First-principles data

orthorhombic ZrW<sub>14</sub>Mo (space group Cmmm) by r2SCAN => DOS at the Fermi level 0.38 per eV per atom
Sr2AgAl4Si3 (space group P-4m2) by r2SCAN => unscreened Drude plasma energy 4.26 eV, lowest principal unscreened plasma frequency 1.33 eV, energy of the lowest plasmon mode 13.48 eV, solar absorptance α<sub>s</sub> (opaque) 40 %, daylight transmittance of a 10 nm film 21 %, width of the hyperbolic region 0.63 eV